Calculated properties

With PET-OMAD-S (machine-learned potential), we obtain for CuAg3O2 (R-3m) a Cu2O–Ag2O mixing energy (Pn-3m endmembers as reference) of -21.69 meV atom⁻¹.